Simulation summary

CdAlAsSe (space group R3m, rhombohedral) | evGW0 from r²SCAN | evGW0 direct band gap 2.43 eV
CsCl-type VFe | DFT (r2SCAN) | E_f -0.06 eV atom⁻¹
AgCuZnSnTe4 (space group I-4, tetragonal) | r²SCAN+rVV10 | E_f -0.23 eV atom⁻¹
CoMoTeO6 (space group P21212, orthorhombic) | r²SCAN+U+rVV10 | layer exfoliation energy 34.2 meV/Å²
Ca2CrNbO6 (space group P21/c, monoclinic), (111) surface plane | DFT (r2SCAN) | surface energy σ 1.49 J/m^2
Nb10Ge6C (space group P-31m) | DFT (r2SCAN) | atomic volume 15.9 Å3/atom
La6Fe13Al (space group I4/mcm) | DFT (r2SCAN) | bulk modulus K 61 GPa
LaPdSb2 (space group P4/nmm, tetragonal) | DFT (r2SCAN) | volumetric mass density 7.79 g/cm³ | decomposition energy (negative if stable) 14 meV/atom | E_coh 4.26 eV atom⁻¹ | Fermi-level density of states 0.72 per eV per atom
KPd2Hg3 (space group Cmcm) | DFT (r2SCAN) | bulk modulus K 42 GPa
BaLaTe4 (space group C2/m, monoclinic), (40-1) surface plane | DFT (r2SCAN) | surface energy σ 0.32 J/m^2
SrZr2N3 (space group Pnma), (010) surface | DFT (r2SCAN) | vacuum work function 1.77 eV
Bi2Sn5S8 (space group P-3m1, trigonal) | HSE06+D3 | net spin moment 0.00 μB per atom